Calculated properties

The (11-20) surface of In2NSb [R3m] (3.9 Å film) was studied in PBEsol, where its average nearest-neighbor distance equals 2.259 Å, its height difference between the highest and lowest nuclei in the film equals 3.300 Å and its minimum atomic pair distance r_min equals 2.077 Å.
The (110) surface of half-Heusler TiPtGe [F-43m] (8.5 Å film) was studied in PBE, where its average nearest-neighbor distance equals 2.529 Å, its height difference between the highest and lowest nuclei in the film equals 6.609 Å and its minimum atomic pair distance r_min equals 2.482 Å.
Within PBE, tetragonal TiZrO4(100) surface [I-4m2, No. 119] (5.9 Å thick layer) is found to have an average nearest-neighbor distance of 1.906 Å, a height difference between the highest and lowest nuclei in the film of 4.840 Å and a minimum atomic pair distance r_min of 1.758 Å.
B2 AlNi(110) surface (4.1 Å thick layer) was studied in PBE, where its average nearest-neighbor distance equals 2.477 Å, its height difference between the highest and lowest nuclei in the film equals 2.120 Å and its minimum atomic pair distance r_min equals 2.477 Å.
A sheet of VSnSe4 [P2/m] (2 layers) was studied in PBE+D3(BJ), where its average nearest-neighbor distance equals 2.531 Å, its separation of the outermost nuclei along the surface normal equals 8.979 Å and its average interlayer distance d equals 5.823 Å.
Within PBEsol, the (100) surface of HfZrAu4 [C2/m] (4.4 Å film) is found to have an average nearest-neighbor distance of 2.870 Å, a height difference between the highest and lowest nuclei in the film of 2.877 Å and a minimum atomic pair distance r_min of 2.862 Å.
Within PBE, orthorhombic AgCa(100) surface [Cmcm, No. 63] (4.1 Å thick layer) is found to have an average nearest-neighbor distance of 2.958 Å, a height difference between the highest and lowest nuclei in the film of 2.171 Å and a minimum atomic pair distance r_min of 2.861 Å.
The (100) surface of In3Ga2As5 [Imm2] (6.3 Å film) was studied in r²SCAN, where its average nearest-neighbor distance equals 2.518 Å, its height difference between the highest and lowest nuclei in the film equals 4.865 Å and its minimum atomic pair distance r_min equals 2.419 Å.